regular Ge-Ge bond with added H and F near the interface of GeO2 on Ge(001), located in Ge, interface 1 at a distance of 1.1 Å; HISS (remark: one site in one model; not checked against measurements); H + F binding energy vs. free atoms, positive when bound, at fixed charge state 0: 5.92 eV; binding energy (positive if bound) relative to a free H atom and a free F atom (Fermi level at the VBM of Ge): 5.92 eV; binding energy (positive if bound) relative to a free H atom and a free F atom (Fermi level at mid-gap of Ge): 5.92 eV; binding energy (positive if bound) relative to a free H atom and a free F atom (Fermi level at the CBM of Ge): 5.92 eV
V_O + H + F complex near the a-SiO2/a-InGaZnO4 interface, d_int = 6.4 Å (in a-InGaZnO4, from interface #1); HSE06 (remark: one site in one model; a nearby site is lower; a lower state of another sort isn't counted; a lower structure may be missing; not checked against measurements); H + F binding energy vs. free atoms, positive when bound, at fixed charge state +2: 8.24 eV; H + F binding energy vs. free atoms, positive when bound, E_F at the a-InGaZnO4 VBM: 8.24 eV; E_b(H + F), free-atom reference, positive if bound, E_F = E_VBM + E_g/2 of amorphous InGaZnO4: 8.24 eV; E_b relative to isolated H and F atoms, one each (E_b > 0 if bound), E_F at the conduction band minimum of a-InGaZnO4: 8.24 eV